Computed values

* amorphous In-Ga-Zn oxide (In:Ga:Zn = 1:1:4), In atom (bonded to 6 O; 3.56 Å from the defect) at an O vacancy with one H 3.6 Å away (charge -1; as H on metal; the missing O was bonded to 2 In and 2 Zn; the metals nearest to the vacant site are In at 1.8 Å, In at 2.1 Å, Zn at 2.3 Å, Zn at 2.4 Å and In at 3.5 Å): DFT-r2SCAN (remark: such values missed their lab check, which had only other elements; a learned potential made the glass; it may ionize in a larger cell; metals trap two of the electrons, and in HSE06 such forms are almost never as stable as charge +1) quadrupole coupling C_Q of ¹¹⁵In 190 MHz, field-gradient asymmetry η 0.66
* amorphous 2:1:2 indium-gallium-zinc oxide, In atom (with a share of the trapped electrons; neighbours O at 2.02, 2.06 and 2.16 Å; nearest metal Zn at 2.70 Å; 1.62 Å from the defect) at an O vacancy (charge 0; the missing O was bonded to 1 In, 1 Ga and 1 Zn; nearest metals Ga at 1.6 Å, In at 1.6 Å, Zn at 2.0 Å, In at 3.3 Å and Zn at 3.4 Å): LAK on r2SCAN geometries (remark: such values missed their lab check, which had only other elements; a learned potential made the glass; the sign means little, as η is near 1) quadrupole coupling C_Q of ¹¹⁵In 265 MHz, field-gradient asymmetry η 0.97
* amorphous 1:4:1 indium-gallium-zinc oxide, In atom (bonded to 6 O; to 5 O without the defect; 3.54 Å from the defect) at interstitial H (charge -1; as H on metal; nearest metals In at 1.8 Å, In at 3.0 Å, Ga at 3.1 Å, Ga at 3.2 Å and Ga at 3.2 Å): DFT-r2SCAN (remark: such values missed their lab check, which had only other elements; a learned potential made the glass; usually not the lowest form at this charge; includes a lasting rearrangement of the glass) quadrupole coupling C_Q of ¹¹⁵In -208 MHz, field-gradient asymmetry η 0.52
* a-InGaZnO4, In atom (bonded to 5 O and 1 H; to 6 O without the defect; 1.83 Å from the defect) at an O vacancy holding one H (charge -1; as H on metal; the missing O was bonded to 3 In and 1 Zn; nearest metals In at 2.1 Å, In at 2.1 Å, In at 2.4 Å, Zn at 2.4 Å and Zn at 3.0 Å): DFT-r2SCAN (remark: such values missed their lab check, which had only other elements; a learned potential made the glass; it may ionize in a larger cell; metals trap two of the electrons, and in HSE06 such forms are almost never as stable as charge +1) quadrupole coupling C_Q of ¹¹⁵In -280 MHz, field-gradient asymmetry η 0.87
* amorphous In-Zn mixed oxide with a molar In-to-Zn ratio of 1:2, In atom (bonded to 6 O; 3.61 Å from the defect) at an O vacancy holding one H (charge -1; as H on metal; the missing O was bonded to 4 Zn; nearest metals Zn at 1.7 Å, Zn at 1.7 Å, Zn at 1.9 Å, Zn at 2.3 Å and Zn at 3.2 Å): DFT-r2SCAN (remark: such values missed their lab check, which had only other elements; a learned potential made the glass; it may ionize in a larger cell; metals trap two of the electrons, and in HSE06 such forms are almost never as stable as charge +1) quadrupole coupling C_Q of ¹¹⁵In -148 MHz, field-gradient asymmetry η 0.63
* amorphous 2:3:1 indium-gallium-zinc oxide, In atom (bonded to 6 O; 3.77 Å from the defect) at interstitial H (charge +1; as a hydroxyl; nearest metals Zn at 2.5 Å, In at 2.7 Å, Zn at 2.7 Å, In at 2.8 Å and Ga at 3.1 Å): DFT-r2SCAN (remark: such values missed their lab check, which had only other elements; a learned potential made the glass; includes a lasting rearrangement of the glass) quadrupole coupling C_Q of ¹¹⁵In -243 MHz, field-gradient asymmetry η 0.83
* amorphous In-Ga oxide (In:Ga = 2:1), In atom (bonded to 6 O; 3.17 Å from the defect) at interstitial H (charge -1; as H on metal; nearest metals In at 1.8 Å, Ga at 2.5 Å, Ga at 2.8 Å, Ga at 2.9 Å and Ga at 3.0 Å): HSE06 on r2SCAN geometries (remark: such values missed their lab check, which had only other elements; a learned potential made the glass; usually not the lowest form at this charge; includes a lasting rearrangement of the glass) quadrupole coupling C_Q of ¹¹⁵In 165 MHz
* amorphous 3:1:2 indium-gallium-zinc oxide, In atom (bonded to 6 O; 3.72 Å from the defect) at interstitial H (charge -1; as a hydroxyl; nearest metals Zn at 2.6 Å, In at 2.8 Å, Ga at 2.8 Å, In at 2.8 Å and Zn at 2.9 Å): HSE06 on r2SCAN geometries (remark: such values missed their lab check, which had only other elements; a learned potential made the glass; it may ionize in a larger cell; metals trap two of the electrons, and in HSE06 such forms are almost never as stable as charge +1) quadrupole coupling C_Q of ¹¹⁵In 200 MHz